Computed values

GaAs, Ti interstitial, charge +2, spin 1, about C3v symmetry, nucleus: As with 4 Ga at 2.48 to 2.52 Å and 1 Ti at 2.87 Å, 2.87 Å from the atom with the most spin, mean of 3 alike; r2SCAN on HSE06 geometries; arsenic-75 quadrupolar coupling constant C_Q: -25.8 MHz; atomic spin population (Voronoi partitioning): 0.062 electrons